DFT results

ωB97M-V//ωB97X-D3(BJ) gives gaseous YCl3(C2H4) (name: trichloro(ethylene)yttrium) (remark: DFT may falsely share the charge between the ion's pieces) a ΔE for relaxation of the cation from the neutral geometry to a weakly bound fragment complex of -1.14 eV.
ωB97M-V//ωB97X-D3(BJ) predicts that gaseous SeH(CF3) (name: hydrido(trifluoromethyl)selenium) has an energy change on structural relaxation of the cation after vertical ionization of -0.22 eV.
ωB97M-V//ωB97X-D3(BJ) predicts that gaseous AlBr3(PMe3) (name: tribromo(trimethylphosphine)aluminium) has an energy change on structural relaxation of the cation after vertical ionization of -0.65 eV.
ωB97M-V//ωB97X-D3(BJ) gives gaseous GaF2Br (name: bromodifluorogallium) an energy change on structural relaxation of the cation after vertical ionization of -0.52 eV and an anion relaxation energy (E_relaxed − E_neutral geometry) of -1.26 eV.
ωB97M-V//ωB97X-D3(BJ) predicts that gaseous GaH2(SiMe3) (name: dihydrido(trimethylsilyl)gallium) has an energy change on structural relaxation of the cation after vertical ionization of -0.87 eV and an anion relaxation energy (E_relaxed − E_neutral geometry) of -0.16 eV.
ωB97M-V//ωB97X-D3(BJ) predicts that gaseous C6HF5 (name: pentafluorobenzene) has an energy change on structural relaxation of the cation after vertical ionization of -0.36 eV.
ωB97M-V//ωB97X-D3(BJ) gives gaseous Ta(NMe2)3 (name: tris(dimethylamido)tantalum) an energy change on structural relaxation of the cation after vertical ionization of -0.14 eV.
ωB97M-V//ωB97X-D3(BJ) predicts that gaseous CH3Br (name: bromomethane) has an energy change on structural relaxation of the cation after vertical ionization of -0.03 eV.
ωB97M-V//ωB97X-D3(BJ) gives gaseous TaH2Cl3 (name: trichlorodihydridotantalum) an E(cation, rearranged minimum) − E(cation, neutral geometry) of -2.24 eV and an anion relaxation energy (E_relaxed − E_neutral geometry) of -0.27 eV.
ωB97M-V//ωB97X-D3(BJ) gives gaseous Fe(CO)5 (name: pentacarbonyliron) an energy change on structural relaxation of the cation after vertical ionization of -0.87 eV.
ωB97M-V//ωB97X-D3(BJ) gives gaseous WO2H(OiPr) (name: hydrido(isopropoxo)dioxotungsten) an energy change on structural relaxation of the cation after vertical ionization of -0.46 eV and an anion relaxation energy (E_relaxed − E_neutral geometry) of -0.75 eV.
ωB97M-V//ωB97X-D3(BJ) gives gaseous ZnHMe (name: hydrido(methyl)zinc) an energy change on structural relaxation of the cation after vertical ionization of -0.47 eV.
ωB97M-V//ωB97X-D3(BJ) predicts that gaseous SnCl4(NH3) (name: amminetetrachlorotin) has an energy change on structural relaxation of the cation after vertical ionization of -1.03 eV and an anion relaxation energy (E_relaxed − E_neutral geometry) of -1.24 eV.
ωB97M-V//ωB97X-D3(BJ) predicts that gaseous GeF4 (name: germanium tetrafluoride) has an energy change on structural relaxation of the cation after vertical ionization of -1.03 eV and an anion relaxation energy (E_relaxed − E_neutral geometry) of -1.25 eV.
ωB97M-V//ωB97X-D3(BJ) predicts that gaseous MoO2Cl(OMe) (name: chloro(methoxo)dioxomolybdenum) has an energy change on structural relaxation of the cation after vertical ionization of -0.60 eV and an anion relaxation energy (E_relaxed − E_neutral geometry) of -0.92 eV.
ωB97M-V//ωB97X-D3(BJ) gives gaseous [InI3]2 (name: indium triiodide dimer) an E(cation, rearranged minimum) − E(cation, neutral geometry) of -0.94 eV and an anion relaxation energy (E_relaxed − E_neutral geometry) of -1.27 eV.